First-principles data

Crystal, Symmetry, Method, Remark, Result
Sc3PO7, R3m, DFT-PBEsol, -, E_form -3.24 eV/atom
TiNbN2, P4/mmm, rSCAN, doubtful, mean magnitude of the group velocity on the Fermi surface 7.592 10⁵ m/s